| formula | symmetry | functional | energy of formation [eV/atom] |
|---|---|---|---|
| BiNbO4 | P-1 | HSE | -2.13 |
| Sc7TaW12O48 | P1 | HSEsol | -2.61 |